DFT results

baddeleyite-type HfO₂, point defect Li_Hf, most stable geometry for each charge state | r2SCAN meta-GGA (remark: not checked against measurements) | lowest diagonal component of the elastic dipole tensor in its principal axes, for charge state -3 and a Fermi level at the valence band edge (positive if it swells the crystal): 1.6 eV | elastic dipole P_mid (intermediate eigenvalue, positive for outward expansion of the crystal), charge -3, EF = VBM: 3.2 eV | P_max(q = -3, EF = E_VBM), largest eigenvalue of the elastic dipole tensor (positive = expansion): 15.3 eV